## IrMg3Y (space group #11)
r2SCAN meta-GGA results
remark: metallic, and in good metals electrons carry most of the heat
B/G ratio: 3.33
longitudinal wave velocity: 3.89 km/s
shear-wave speed c_s: 1.80 km/s
Debye sound velocity v_D: 2.03 km/s
Debye temperature: 216 K
lower limit of lattice thermal conductivity: 0.53 W m⁻¹ K⁻¹

## Br8K3MnTl3 (space group #166)
HSE06 hybrid DFT results
computed band gap E_g: 4.29 eV

## LaMg3Rh (space group #11)
r2SCAN meta-GGA results
N(E_F): 0.45 per eV per atom

## AlGe3Ru4 (space group #123)
r2SCAN meta-GGA results
Ru 4d PDOS at E_F (states/eV/Ru atom): 0.25
Al 3p PDOS at E_F (states/eV/Al atom): 0.081
Ge 4s PDOS at E_F (states/eV/Ge atom): 0.050
Ge 4p PDOS at E_F (states/eV/Ge atom): 0.075

## CuGe4Pt3Sr2 (space group #115)
r2SCAN meta-GGA results
Ge 4p electron count per atom (filled states): 3.1
band center ε_4p − E_F of occupied Ge states: -3.43 eV

## MgO4V2 (space group #1)
r2SCAN+U results
m_h at 16° to [100]: 4.5 mₑ
hole effective mass at 27° from [01−1]: 6.7 mₑ
hole effective mass at 24° from [011]: 21 mₑ

## BaGeNi (space group #62)
r2SCAN meta-GGA results
Bader volume averaged over Ba sites: 28.8 Å^3
Bader volume averaged over Ni sites: 17.9 Å^3
Bader volume averaged over Ge sites: 29.0 Å^3

## AlHf5Ru6 (space group #71)
r2SCAN meta-GGA results
mean atomic volume: 16.3 Å³/atom